First-principles data

Calculations on a sheet of YTe3 (Cmcm) (2 layers) with PBE+D3(BJ) yield a work function of 4.73 eV. With HSE06@PBE, we obtain for the (10-10) surface of 4H-SiC (P63mc) (10.7 Å film, hydrogen-capped) an ionization potential of 5.58 eV. Calculations on a (111)-oriented surface of Si-I (15.8 Å film, hydrogen-capped) with PBE yield a distance between the film's outermost nuclei other than H of 13.35 Å and a shortest distance between two atoms other than H of 2.359 Å. With PBE+D3(BJ), we obtain for orthorhombic Si₂GeO₆ (C222, orthorhombic) (remark: doubtful: it includes the strain energy of another functional's geometry) an energy of mixing from SiO2 and GeO2 in the P6222 structure of 4.032 meV/atom. With LDA, we obtain for rhombohedral Ti₂CN (R-3m, rhombohedral) a density of states within about 0.2 eV of the Fermi level of 0.323 states/eV per atom. With PBEsol, we obtain for a (11-20)-oriented surface of trigonal HfBaS₃ (P3m1, trigonal) (6.7 Å film) a mean distance to the nearest neighbour of 2.512 Å, a distance between the film's outermost nuclei of 6.470 Å and a shortest distance between two atoms of 2.290 Å. Calculations on a vanadium-on-Ti substitution (site 2 of 2) in tetragonal Ti₂ZrHfN₄ (I-4m2, tetragonal) (1 in 8) with r2SCAN (remark: doubtful: it includes the strain energy of another functional's geometry) yield a substitution energy of 1.71 eV. With AM05, we obtain for a (10-10)-oriented surface of C14 Laves phase Cu₃Mg₂Si (8.6 Å film) a work function of 3.49 eV. With PBE, we obtain for Zr substituting for Ti in TiWCo6 (P4/mmm) (1 in 4) a lattice constant a of 5.083 Å, a lattice constant c of 3.604 Å, a mean distance from the doped site to its 12 nearest neighbours of 2.603 Å and a change in volume per atom of 1.473 %. Calculations on a neutral missing Te atom (v_Te) (site 1 of 3) in trigonal MoWSeTe₃ (P3m1, trigonal) (24-atom cell, from the pure elements) with PBE (remark: doubtful: it includes the strain energy of another functional's geometry) yield a defect formation energy of 2.08 eV. With PBE, we obtain for a (100)-oriented surface of tetragonal PdRuGdSi₂ (I-4m2, tetragonal) (4.1 Å film) a work function of 4.14 eV. Calculations on a sheet of WSSe (R3m) (2 layers) with optB86b-vdW (remark: doubtful) yield an ionization potential of 4.45 eV. With PBE, we obtain for the (110) surface of Pt2Mo-type MoNi2 (Immm) (6.3 Å film) a calculated band gap of 0.00 eV. With PBEsol, we obtain for a (010)-oriented surface of monoclinic CuAl (P2₁/m, monoclinic) (8.1 Å film) a surface energy of 1.55 J/m². Calculations on tetragonal TiZrHf₂Sr₄O₁₂ (P4/m, tetragonal) with PBEsol yield an energy of formation of -3.42 eV per atom. With PET-OMat-S (machine-learned potential), we obtain for tetragonal Sn₂PbBaO₆ (I-42m, tetragonal) a volume of 14.4 Å³ per atom. Calculations on an In-on-Ir substitution (In_Ir) in tetragonal IrRuSi₂ (P4/mmm, tetragonal) (1 in 8) with PBEsol yield a density of states within about 0.4 eV of the Fermi level of 0.659 states/eV per atom. Calculations on a (100)-oriented surface of tetragonal Au₃Pd (I4/mmm, tetragonal) (4.1 Å film) with LDA (VWN) yield a density of states within about 0.2 eV of the Fermi level of 0.500 states/eV per atom. With PBEsol, we obtain for a (100)-oriented surface of orthorhombic Al₂GaP₂N (Imm2, orthorhombic) (5.4 Å film) a surface energy of 1.13 J/m². With PW91, we obtain for the (100) surface of GaPO4 (I-4) (7.4 Å film) an ionization potential of 8.62 eV. Calculations on the (11-20) surface of CrNi3 (P-6m2) (6.2 Å film) with PBEsol (remark: doubtful) yield a mean distance to the nearest neighbour of 2.375 Å, a distance between the film's outermost nuclei of 5.102 Å and a shortest distance between two atoms of 2.338 Å. With PBE, we obtain for the (11-20) surface of YScAlN3 (P3m1) (9.6 Å film) a surface energy of 1.77 J/m². With PBE+D3(BJ), we obtain for low cristobalite (SiO₂) an energy of formation of -2.63 eV per atom. Experiment gives it a formation enthalpy of -909.5 kJ/mol (α-cristobalite, 298 K). Calculations on an Ag-on-Cd substitution (Ag_Cd) in rhombohedral ordered Cd₀.₅Zn₀.₅O (R3m, rhombohedral) (1 in 7) with r2SCAN yield a net spin moment of the cell of 1 μB and a largest spin moment on one atom of 0.267 μB. With HSE06@PBE, we obtain for a (110)-oriented surface of tetragonal ordered Ge₀.₅Si₀.₅O₂ (I4₁md, tetragonal) (6.5 Å film) an electron affinity of 5.02 eV. With PET-OMat-S (machine-learned potential), we obtain for a neutral missing Si atom (v_Si) (site 2 of 2) in orthorhombic Ti₃NbSi₄ (Pmmm, orthorhombic) (under -1.2% of biaxial strain in the (001) plane (on the ordered crystal's own axes), 32-atom cell, from the pure elements) a defect formation energy of 1.80 eV. Calculations on rhombohedral Pt₃Mg₂O₈ (R-3m, rhombohedral) with PBE yield a calculated smallest direct gap of 1.848 eV. Calculations on a (100) film of IrCo2Ni (about 10 Å thick ({100} on the underlying tetragonal axes)) with PBEsol yield a calculated band gap of 0.00 eV. With MACE-MPA-0 (machine-learned potential), we obtain for Ta3Mo3Al2C4 (P3m1) an energy of formation of -0.43 eV per atom. Calculations on trigonal ZnCdMg₂O₄ (P3m1, trigonal) with PBE yield a hole mass (harmonic mean over directions) of 1.081 m_e, a shear modulus (Hill average) of 36.27 GPa, a Young's modulus (Hill average) of 98.02 GPa, an elastic constant C11 of 157.7 GPa and an elastic constant C12 of 83.85 GPa. With PBEsol, we obtain for L10 PdNi (P4/mmm, tetragonal) a net moment of 0.54 μB per atom. Calculations on a Sn-on-In substitution (Sn_In) (site 2 of 3) in rhombohedral ordered In₀.₆Al₀.₄N (R3m, rhombohedral) (1 in 12) with r2SCAN+rVV10 (remark: doubtful) yield a substitution energy of 0.89 eV.